Computed values

Task: estimate the GGA-PBEsol result for hexagonal Ni₃Sn (remark: doubtful).
Answer: DOS near EF (about ±0.2 eV) 0.584 states/eV per atom

Task: estimate the r2SCAN+SOC result for the (001) surface of ThPd (Pnma) (11.6 Å film).
Answer: DOS near EF (about ±0.2 eV) 1.007 states/eV per atom